Simulation summary

Within r2SCAN, a freestanding (01-11) thin film (t = 0.47 nm) of ditantalum nitride (Ta2N) in P-3m1, no. 164 (6 atomic layers thick, Ta surface and N subsurface layers on each side, 0.18 Å apart before relaxation) (remark: this method missed its lab check on elements' work functions) is found to have a WF of 3.67 eV.
The N-Sn pair (N_O–Sn_In) in bixbyite indium(III) oxide (global-minimum configuration found for each charge state) was studied in HSE06 (remark: the pair may not be bound; not checked against measurements), where its Ω_rel for q = +2 with EF at the valence-band maximum equals 1.5 Å3, its relaxation volume for q = +2, EF at the CBM equals 13.4 Å3, its (dE_f/dε_∥)_min over orientations, (001) biaxial strain, tension positive, q = +2, EF = E_VBM equals -105 meV/%, its (dE_f/dε_∥)_max over orientations, (001) biaxial strain, tension positive, q = +2, EF = E_VBM equals 108 meV/%, its rate of change of the formation energy with uniaxial-stress tensile strain along [110], q = +2, Fermi energy at the valence band edge, lowest value over orientations equals -59 meV/% and its upper limit over orientations of the formation energy vs. tensile strain slope, uniaxial stress along [110], charge +2, Fermi energy at the valence band edge equals 78 meV/%.
An O atom (bonded to C and Si, and to Ti of the surface) of intact adsorbed SiMe3(OMe) on bare (001) surface of C54-TiSi2 (at a coverage of 0.64/nm²) was studied in r2SCAN ΔSCF on r2SCAN+rVV10 geometries (remark: not checked against measurements; the thin slab distorts; the surface is metastable, as it has a lower form; at best metastable, as a reacted form is lower; a bond of the surface opens), where its core-level O 1s binding-energy shift (relative to O bonded to C and Si in gaseous SiMe3(OMe), after adding the adsorbate-free surface's work function) equals -0.16 eV, its initial-state part of the O 1s shift (relative to O bonded to C and Si in gaseous SiMe3(OMe), after adding the adsorbate-free surface's work function) equals 2.16 eV and its final-state (screening) part of the O 1s shift (relative to O bonded to C and Si in gaseous SiMe3(OMe), after adding the adsorbate-free surface's work function) equals -2.32 eV.
Substitutional Zn on the Al site (Zn_Al) in ordered AlSb0.75As0.25 in P-43m, no. 215 (ordered alloy, chemical potentials referenced to the elemental phases) was studied in r2SCAN+rVV10 with HSE06 band edges (remark: not checked against measurements), where its formation energy for EF in the middle of the band gap equals 0.56 eV and its stable charge state q at midgap EF equals -1 e.
polar orthorhombic (Pca21) Hf0.5Zr0.5O2 with Gd on 12.5% of the cation sites and compensating vacancies on 3.12% of the O sites (clamped to the polar phase's (001) plane at 0% biaxial strain, in its own lowest orientation, one quasi-random Hf14Zr14Gd4O62 cell) was studied in HSE06 on r2SCAN+rVV10 geometries (remark: not checked against measurements), where its total energy relative to the ferroelectric orthorhombic (Pca2_1) film equals 0.0 meV per formula unit.
Within HSE06 on r2SCAN geometries, a Ga atom (bonded to 5 O; 2.41 Å from the defect) at an O vacancy with two H 4.0 and 5.8 Å away (charge +2; as one H on metal and a hydroxyl; the missing O was bonded to 3 Ga; the metals nearest to the vacant site are Ga at 2.1 Å, Ga at 2.2 Å, Ga at 2.6 Å, Ga at 2.8 Å and Ga at 3.0 Å) in amorphous In-Ga oxide (In:Ga = 1:5) (remark: such values missed their lab check; a learned potential made the glass; includes a lasting rearrangement of the glass) is found to have a gallium-71 quadrupolar coupling C_Q of -16.8 MHz.
the Cl-decorated V_N near the interface between Si3N4 and the polar Al0.25Ga0.75N surfaces (amorphous Si3N4 on Al0.25Ga0.75N(0001) (metal polarity), interface 1, 1.2 Å into the Si3N4) was studied in HSE06 (remark: one site in one model), where its total spin magnetization in charge state +2 equals 0.00 μB, its nearest-neighbour distance of the Cl atom (Cl–Si), q = +2 equals 2.261 angstrom and its Q(Cl) from IAO analysis, charge state +2 equals -0.04 e.
Within RPBE on r2SCAN geometries, substitutional Ga on the Nb site in amorphous Ni60Nb40 (mean value over the sites sampled) (remark: not checked against measurements; a learned potential made the glass; only 2 sites gave a value) is found to have a substitution energy relative to bulk Ga and bulk Nb of -0.21 eV.
the reaction RuO(cymene)* → RuO* + cymene* on Ru(10-11) (cymene: p-cymene) was studied in harmonic transition-state theory on r2SCAN+rVV10//rev-vdW-DF2 (remark: the same calculation in rev-vdW-DF2 missed its lab check on barriers; an adsorbate's ring lies on the surface, and has nearly left its metal; the barrier may be far too high, as the path may not begin at the reactant's lowest pose), where its log10 of the forward rate coefficient in s⁻¹ at 200 °C equals 4.1, its log10 of the forward rate coefficient in s⁻¹ at 300 °C equals 5.7 and its log10 of the forward rate coefficient in s⁻¹ at 400 °C equals 6.8.
the loss of one N atom from adsorbed CHC(C)N to the Co/Si-terminated CoSi2(110) surface, leaving CHCC* and N* was studied in optB88-vdW//rev-vdW-DF2 (remark: not checked against measurements), where its reaction energy with each species adsorbed separately equals 0.80 eV.
an Al vacancy near the SiO2/polar-Al0.25Ga0.75N interfaces (3.1 Å from interface 1 toward the Al0.25Ga0.75N bulk, metal-polar (0001) Al0.25Ga0.75N/SiO2 boundary, bonds to 4 N) was studied in HISS (remark: one site in one model; the defect moves or rebonds away from this site; not converged with the cell's size; the same calculation in HSE06 missed its lab check), where its Fermi level position above the Al0.25Ga0.75N VBM where the stable charge state changes between +3 and 0 equals 1.02 eV.
A kink in the A step (close-packed, with a square microfacet) on the (111) surface of Al in Fm-3m (unreconstructed, from the vicinal (659) surface with kinks 9.9 Å apart and terraces 9.4 Å wide) was studied in PBEsol, where its reduction in kink energy due to relaxation equals 45 meV and its number of missing neighbors within 3.41 Å per kink, in excess of those of the straight step equals 1.